Simulation summary

Calculations on Tb<sub>3</sub>Co<sub>2</sub>Ge<sub>4</sub> in No. 12 with DFT-r2SCAN (remark: 4f moments left out) yield a volume dependence of the magnetic moment, ∂ln m/∂ln V of 1.92 and a modulus of hydrostatic compression of 97.8 GPa.

With DFT-r2SCAN, we obtain for VMoMn<sub>4</sub> in No. 5 a volume dependence of the magnetic moment, ∂ln m/∂ln V of 2.01 and a modulus of hydrostatic compression of 95.3 GPa.

With DFT-r2SCAN, we obtain for VNiB3 in Cmcm a volume dependence of the magnetic moment, ∂ln m/∂ln V of 2.44 and a modulus of hydrostatic compression of 284 GPa.

Calculations on CoNiZnAl in No. 99 with DFT-r2SCAN yield a volume dependence of the magnetic moment, ∂ln m/∂ln V of 3.78 and a modulus of hydrostatic compression of 157 GPa.

With r²SCAN+U, we obtain for Ba<sub>3</sub>Fe<sub>2</sub>SnO<sub>9</sub> in No. 164 a volume dependence of the magnetic moment, ∂ln m/∂ln V of 0.50 and a modulus of hydrostatic compression of 144 GPa.

With DFT-r2SCAN, we obtain for CoPtGe in No. 11 a volume dependence of the magnetic moment, ∂ln m/∂ln V of 1.09 and a modulus of hydrostatic compression of 175 GPa.

With DFT-r2SCAN, we obtain for Hf<sub>2</sub>Co<sub>7</sub> in No. 69 a volume dependence of the magnetic moment, ∂ln m/∂ln V of 0.95 and a modulus of hydrostatic compression of 178 GPa.

Calculations on Y<sub>2</sub>CuSi in No. 11 with DFT-r2SCAN yield a volume dependence of the magnetic moment, ∂ln m/∂ln V of 0.33 and a modulus of hydrostatic compression of 79.0 GPa.

Calculations on Ba<sub>5</sub>Au<sub>2</sub>Sn in No. 140 with DFT-r2SCAN yield a volume dependence of the magnetic moment, ∂ln m/∂ln V of 0.16 and a modulus of hydrostatic compression of 23.7 GPa.

Calculations on Sc<sub>2</sub>Co<sub>2</sub>Sn in No. 65 with DFT-r2SCAN yield a volume dependence of the magnetic moment, ∂ln m/∂ln V of 1.20 and a modulus of hydrostatic compression of 95.8 GPa.

Calculations on CePtAl in No. 62 with DFT-r2SCAN yield a volume dependence of the magnetic moment, ∂ln m/∂ln V of 0.38 and a modulus of hydrostatic compression of 99.4 GPa.

With DFT-r2SCAN, we obtain for Sr2RuNbO6 in I4/m a volume dependence of the magnetic moment, ∂ln m/∂ln V of 0.13 and a modulus of hydrostatic compression of 184 GPa.

Calculations on Sc<sub>5</sub>IrIn<sub>4</sub> in No. 123 with DFT-r2SCAN yield a volume dependence of the magnetic moment, ∂ln m/∂ln V of 0.73 and a modulus of hydrostatic compression of 81.7 GPa.

With r²SCAN+rVV10, we obtain for La<sub>6</sub>NiSb<sub>2</sub> in No. 189 a volume dependence of the magnetic moment, ∂ln m/∂ln V of 4.28 and a modulus of hydrostatic compression of 46.0 GPa.

Calculations on Sr<sub>2</sub>FePtO<sub>6</sub> in No. 14 with r²SCAN+U yield a volume dependence of the magnetic moment, ∂ln m/∂ln V of 0.02 and a modulus of hydrostatic compression of 170 GPa.

With DFT-r2SCAN, we obtain for TiPd<sub>5</sub>Al<sub>4</sub> in No. 123 a volume dependence of the magnetic moment, ∂ln m/∂ln V of 1.87 and a modulus of hydrostatic compression of 167 GPa.

Calculations on Fe<sub>2</sub>Ir in No. 12 with DFT-r2SCAN yield a volume dependence of the magnetic moment, ∂ln m/∂ln V of 0.51 and a modulus of hydrostatic compression of 224 GPa.

Calculations on MnNiRuGa in No. 216 with DFT-r2SCAN yield a volume dependence of the magnetic moment, ∂ln m/∂ln V of 0.53 and a modulus of hydrostatic compression of 192 GPa.

With DFT-r2SCAN, we obtain for C15 YCo<sub>2</sub> a volume dependence of the magnetic moment, ∂ln m/∂ln V of 1.31 and a modulus of hydrostatic compression of 117 GPa.

Calculations on V<sub>3</sub>NiIr<sub>2</sub> in No. 65 with DFT-r2SCAN yield a volume dependence of the magnetic moment, ∂ln m/∂ln V of 10.1 and a modulus of hydrostatic compression of 252 GPa.

Calculations on VRuB2 in Pmc21 with DFT-r2SCAN yield a volume dependence of the magnetic moment, ∂ln m/∂ln V of 18.8 and a modulus of hydrostatic compression of 276 GPa.

Calculations on PrCrGe3 in P63/mmc with DFT-r2SCAN (remark: 4f moments left out) yield a volume dependence of the magnetic moment, ∂ln m/∂ln V of 1.41 and a modulus of hydrostatic compression of 79.8 GPa.

Calculations on SrTi2F11 in P-1 with DFT-r2SCAN yield a volume dependence of the magnetic moment, ∂ln m/∂ln V of -0.06 and a modulus of hydrostatic compression of 26.7 GPa.

Calculations on Ti<sub>5</sub>VIr<sub>2</sub> in No. 115 with DFT-r2SCAN yield a volume dependence of the magnetic moment, ∂ln m/∂ln V of 3.47 and a modulus of hydrostatic compression of 184 GPa.